First-principles data

Within optB88-vdW//rev-vdW-DF2, H adatom on Ru(10-15) already carrying 5.9 CO species/nm² (1.69 nm² surface supercell) (remark: the same calculation in rev-vdW-DF2 missed its lab check on clean surfaces; the clean surface's cell may differ in width) is found to have a coverage-induced change in adsorption energy from the clean surface (positive if weaker) of 0.00 eV.

Within rev-vdW-DF2, MoO₂F₂(ads) on F-precovered Mo(110) with an F areal density of 10.7 × 10^14 cm⁻² (1.12 nm² surface supercell) (remark: this method missed its lab check on clean surfaces; the layer rearranges into a higher form than its reference, and a lower one may exist; it may split as it lands; the layer has a lower arrangement that the search missed) is found to have a coverage-induced change in adsorption energy from the clean surface (positive if weaker) of 0.98 eV.

Within r2SCAN+rVV10//rev-vdW-DF2, Ni(dmap)2 adsorbed on Ni/Si-terminated NiSi(111) precovered with 13.0 Si per nm² (1.54 nm² cell, dmap: 1-dimethylamino-2-propoxide) (remark: the same calculation in rev-vdW-DF2 missed its lab check on clean surfaces; an adsorbed state may be short-lived; the search may have missed a lower arrangement of the layer; the clean surface was searched harder than the layer; it binds differently on the clean surface) is found to have a coverage-induced change in adsorption energy from the clean surface (positive if weaker) of 3.18 eV.

Within r2SCAN+rVV10//rev-vdW-DF2, Si₃H₈ on Si-terminated CoSi₂(111) with 3.4 acac nm⁻² preadsorbed (1.49 nm² cell, acac: acetylacetonate) (remark: the same calculation in rev-vdW-DF2 missed its lab check on clean surfaces; the layer has a lower arrangement that the search missed; the clean surface's cell may differ in width) is found to have a coverage-induced change in adsorption energy from the clean surface (positive if weaker) of 0.16 eV.

Within optB88-vdW//rev-vdW-DF2, atomic H adsorbed on Al/Sc-terminated Al3Sc(111) precovered with 10.3 H per nm² (2.03 nm² cell) (remark: the same calculation in rev-vdW-DF2 missed its lab check on clean surfaces; the clean surface's cell may differ in width) is found to have a coverage-induced change in adsorption energy from the clean surface (positive if weaker) of 0.32 eV.

Within rev-vdW-DF2, Ta(CH3)3Cl2 adsorbed on Al-terminated Al3Ta(110) precovered with 17.9 Ta per nm² (1.4 nm² cell) (remark: this method missed its lab check on clean surfaces; it may split as it lands; it binds differently on the clean surface) is found to have a coverage-induced change in adsorption energy from the clean surface (positive if weaker) of -4.94 eV.

Within RPBE//rev-vdW-DF2, adsorbed Ir(C₂H₄)₂(acac) on iridium (211) carrying 6.6 CH₃/nm² (1.82 nm² cell, acac: acetylacetonate) (remark: the same calculation in rev-vdW-DF2 missed its lab check on clean surfaces; it may split as it lands; it binds differently on the clean surface) is found to have a coverage-induced change in adsorption energy from the clean surface (positive if weaker) of 0.87 eV.

Within RPBE//rev-vdW-DF2, PF₃(ads) on (Al,Rh)-terminated RhAl(110) with P preadsorbed at 7.9 nm⁻² (1.01 nm² surface supercell) (remark: the same calculation in rev-vdW-DF2 missed its lab check on clean surfaces; the layer has a lower arrangement that the search missed; the search may have missed a lower arrangement of the layer; it binds differently on the clean surface) is found to have a coverage-induced change in adsorption energy from the clean surface (positive if weaker) of 1.35 eV.

TiCl₄ on Si-terminated C54 TiSi₂(111) with 5.9 preadsorbed I atoms per nm² (1.36 nm² surface supercell) was studied in rev-vdW-DF2 (remark: this method missed its lab check on clean surfaces; the layer has a lower arrangement that the search missed; it binds differently on the clean surface), where its coverage-induced change in adsorption energy from the clean surface (positive if weaker) equals 0.33 eV.

I-precovered (6.8 nm⁻²), Al-terminated θ-CuAl₂(001) with adsorbed Al(CH₃)₂Cl (1.46 nm² surface supercell) was studied in optB88-vdW//rev-vdW-DF2 (remark: the same calculation in rev-vdW-DF2 missed its lab check on clean surfaces; it binds differently on the clean surface), where its coverage-induced change in adsorption energy from the clean surface (positive if weaker) equals 0.69 eV.

CH₃OH adsorbed on Rh(111) precovered with 2.5 Me-amd per nm² (1.57 nm² cell, Me-amd: N,N'-dimethylacetamidinate) was studied in RPBE//rev-vdW-DF2 (remark: the same calculation in rev-vdW-DF2 missed its lab check on clean surfaces; the clean surface's cell may differ in width; it binds differently on the clean surface), where its coverage-induced change in adsorption energy from the clean surface (positive if weaker) equals -0.01 eV.

adsorbed SiH₃N(CH₃)₂ on the Si-terminated tetragonal-phase WSi₂(112) slab with a preadsorbed CH₃ coverage of 4.8 nm⁻² (1.24 nm² surface supercell) was studied in rev-vdW-DF2 (remark: this method missed its lab check on clean surfaces; it binds differently on the clean surface), where its coverage-induced change in adsorption energy from the clean surface (positive if weaker) equals 1.01 eV.

Within optB88-vdW//rev-vdW-DF2, AlClI₂(ads) on (Al,Co)-terminated CoAl(110) with Cl preadsorbed at 6.6 nm⁻² (0.91 nm² surface supercell) (remark: the same calculation in rev-vdW-DF2 missed its lab check on clean surfaces; the layer rearranges into a higher form than its reference, and a lower one may exist; an adsorbate has partly split; an adsorbed state may be short-lived) is found to have a coverage-induced change in adsorption energy from the clean surface (positive if weaker) of 2.31 eV.

H₂/Si-terminated Mo₃Si(110) with an Cl precoverage of 8.9 nm⁻² (1.35 nm² surface supercell) was studied in r2SCAN+rVV10//rev-vdW-DF2 (remark: the same calculation in rev-vdW-DF2 missed its lab check on clean surfaces; it binds differently on the clean surface), where its coverage-induced change in adsorption energy from the clean surface (positive if weaker) equals 0.40 eV.

Within rev-vdW-DF2, SiH3 adsorbed on Si-terminated tetragonal MoSi2(112) precovered with 3.6 (Cp) per nm² (1.65 nm² surface supercell) (remark: this method missed its lab check on clean surfaces; the layer rearranges into a higher form than its reference, and a lower one may exist; the search may have missed a lower arrangement of the layer; the clean surface's cell may differ in width) is found to have a coverage-induced change in adsorption energy from the clean surface (positive if weaker) of 0.55 eV.

Within RPBE//rev-vdW-DF2, SiH₂Cl₂ adsorbed on Si-terminated IrSi(011) (axes b < a < c) precovered with 8.9 Cl per nm² (1.57 nm² surface supercell) (remark: the same calculation in rev-vdW-DF2 missed its lab check on clean surfaces; an adsorbed state may be short-lived) is found to have a coverage-induced change in adsorption energy from the clean surface (positive if weaker) of 0.02 eV.